DFT results

| crystal | case | method | PAW-sphere p spin population of the atom [electrons] |
|---|---|---|---|
| alpha-alumina | lanthanum-carbon pair (La(Al)–C(Al)), charge +2, spin 1/2, about C1 symmetry, nucleus: O with 2 Al at 1.83 to 1.85 Å, 1 O at 2.08 Å and 1 La at 2.14 Å, with the most spin | HSE06 hybrid DFT | 0.441 |